Calculated properties

Within DFT-r2SCAN, cubic AlP (F-43m) (fully relaxed (111)[11-2] shear deformation) is found to have a min. Al-P distance at max. stress (neighbors defined at zero strain) of 2.35 angstrom and a length of the longest original Al–P bond at the stress maximum of 2.45 angstrom.